Calculated properties

When the reaction Y-O-H* + Zr(NMe2)4 → Y-O-Zr(NMe2)3* + HNMe2 (next cycle's ligand exchange; following O-H* + YCp3 → O-Y(C5H5)2* + CpH and then O-Y(C5H5)2* + H2O → O-Y(C5H5)(OH)* + CpH and then O-Y(C5H5)(OH)* + H2O → O-Y(OH)2* + CpH; the grafted Y is bonded to three O and one OH of the surface) on (101) surface of α-cristobalite SiO₂ with 4.9 Q³ silanols per nm² (slab area 1.63 nm² per cell) is calculated with r2SCAN+rVV10 (remark: a surface group had already gained or lost an atom, unlike in the equation; the starting fragment isn't quite the equation's), the highest occupied level of the slab (before the step, relative to vacuum) is -6.86 eV, the lowest unoccupied level of the slab (before the step, relative to vacuum) is -1.23 eV and the change in the cell's outward dipole (at the transition state, from the surface before the step) is 0.32 e Å.